DFT results

Calculations on YCrS$_3$ [Pnma, No. 62] with DFT (r2SCAN) yield a net magnetic moment of 0.60 μB per atom.
With DFT (r2SCAN), we obtain for Y$_5$RuAg$_2$ [Pbam, No. 55] a resistivity times mean free path along worst axis of 34.4 ×10⁻¹⁶ Ω m².
Calculations on Ag$_2$AlAsSe$_4$ [I-4, No. 82] with r2SCAN+rVV10 yield a mean electron effective mass of 0.66 electron masses.
With DFT (r2SCAN), we obtain for V3Co3Ga2 [Pn-3m] a unscreened plasma energy of free electrons of 2.87 eV, a lowest plasmon of 17.02 eV, a sunlight absorbed by an opaque piece of 42 %, a daylight through a 10 nm film of 12 % and a mean interband ε2 from 800 to 2500 nm of 32.